Calculated properties

Q: What does r2SCAN+U give for K2NiF5 in No. 19?
A: The compression modulus is 40 GPa.

Task: estimate the HSE result for HfTa3SiB3O16 in No. 115.
Answer: magnetic moment per atom 0.00 μB/atom

Q: What does GGA-PBEsol give for TiTaRu2 in Fm-3m?
A: The shear modulus G is 82 GPa and the Young's modulus is 222 GPa.

As measured, Ti2InN (P63/mmc) has a superconducting temperature of 7.3 K (Cr2AlC type, polycrystal, resistivity).
Q: What does isotropic Eliashberg theory in r2SCAN give for Ti2InN MAX phase?
A: The r2SCAN superconducting transition temperature from isotropic Eliashberg theory is 1.1 K.

Q: What does rev-vdW-DF2 give for KSrLaTe7 in No. 63?
A: The ΔEf is -0.91 eV atom⁻¹.

Task: estimate the DD-r2SCANH with spin-orbit coupling result for Na5AgP6O18 in P1.
Answer: theoretical bandgap energy 7.98 eV

Q: What does r²SCAN give for YIn4O6 in I4/mmm?
A: The compression modulus is 105 GPa.

Task: estimate the r2SCAN+rVV10 result for Sn5PoTe4 in No. 87.
Answer: magnetic moment per atom 0.00 μB/atom